Computed values

Within r2SCAN, LaMgReO6 (space group P312) is found to have a magnitude of CQ(Mg) of 0.688 MHz, a Mg NQR frequency ν_NQR (highest line) of 0.206 MHz, a Re-site Vzz of 0.86 ×10²¹ V/m², an asymmetry parameter of the electric field gradient at Re of 0.00, a magnitude of CQ(Re) of 40.1 MHz and a Re NQR frequency ν_NQR (highest line) of 12.0 MHz.

monoclinic Ba2InTaS6 (barium indium tantalum sulfide) (space group P21/c, No. 14) was studied in r2SCAN+rVV10, where its magnitude of CQ(In) equals 28.7 MHz, its In NQR frequency ν_NQR (highest line) equals 4.73 MHz, its Ta-site Vzz equals 3.58 ×10²¹ V/m², its asymmetry parameter of the electric field gradient at Ta equals 0.22, its magnitude of CQ(Ta) equals 274 MHz and its Ta NQR frequency ν_NQR (highest line) equals 58.5 MHz.

cubic Mn3Cr4CmO12 (space group Im-3, No. 204) was studied in r2SCAN+U, where its magnitude of CQ(Cr) equals 3.03 MHz, its Cr NQR frequency ν_NQR (highest line) equals 1.52 MHz, its Vzz at the Cm site equals 0.00 ×10²¹ V/m², its O-site Vzz equals -5.72 ×10²¹ V/m², its asymmetry parameter of the electric field gradient at O equals 0.02 and its magnitude of CQ(O) equals 3.54 MHz.

orthorhombic BaRuSi (barium ruthenium silicide) (space group Cmcm, No. 63) was studied in r2SCAN+rVV10, where its magnitude of CQ(Ru) equals 111 MHz, its Ru NQR frequency ν_NQR (highest line) equals 33.2 MHz, its Si-site Vzz equals 2.07 ×10²¹ V/m² and its asymmetry parameter of the electric field gradient at Si equals 0.05.